Task: estimate the r2SCAN+rVV10 result for the reaction O-[C4H12NSi]* + MoO2(acac)2 → O-MoO(acac)2(O[C4H12NSi])* (MoO2(acac)2 = bis(acetylacetonato)dioxomolybdenum) at a full inhibitor layer of bis(dimethylamino)dimethylsilane (bound by SiMe2(NMe2)2 + H* → SiC4H12N* + C2H7N; 1.8 per nm²) on amorphous Al2O3 with 7.2 OH per nm² (1.11 nm² cell) (remark: one patch of a glass that a learned potential made; the slab has a lower form).
Answer: reacting Si-O distance at the transition state (shorter of two) 1.78 Å, larger reactive Si-O separation at the transition state 1.83 Å and d_TS(Mo–O), reacting atoms 2.44 Å

Q: What does r2SCAN+rVV10 give for the reaction Si(OH)(OtBu)3 → Si(OH)(OtBu)2* + OtBu* (Si(OH)(OtBu)3 = tris(tert-butoxy)(hydroxy)silane) at a full inhibitor layer of (dimethylamino)trimethylsilane (bound by SiMe3(NMe2) → SiC5H14N* + ½ H2; 2.0 per nm²), less one molecule per cell, on bare W(110) (1.48 nm² cell) (remark: an unconfirmed saddle)?
A: The d_TS(Si–O), reacting atoms is 2.26 Å, the d_TS(Si–W), reacting atoms is 2.77 Å and the d_TS(O–W), reacting atoms is 2.17 Å.